First-principles data

When Na3VO4 (R3c) is calculated with PBEsol, harmonic, the lowest Γ-point optical phonon frequency (PBEsol, negative if imaginary) is 47 cm-1, the highest Γ-point phonon frequency without LO-TO splitting (PBEsol) is 831 cm-1, the lowest phonon frequency at cell-doubling q-points (PBEsol, negative if imaginary) is 20 cm-1, the PBEsol minimum phonon frequency ω_min (negative if imaginary, otherwise set to 0) is 0 cm-1, the upper edge of the PBEsol phonon spectrum is 879 cm-1 and the average phonon frequency (PBEsol) is 324 cm-1. We ran PBEsol, harmonic on LuOF (F-43m) and found that its lowest Γ-point optical phonon frequency (PBEsol, negative if imaginary) is 242 cm-1, its highest Γ-point phonon frequency without LO-TO splitting (PBEsol) is 450 cm-1, its lowest phonon frequency at cell-doubling q-points (PBEsol, negative if imaginary) is 90 cm-1, its PBEsol minimum phonon frequency ω_min (negative if imaginary, otherwise set to 0) is 0 cm-1, its upper edge of the PBEsol phonon spectrum is 541 cm-1 and its average phonon frequency (PBEsol) is 289 cm-1.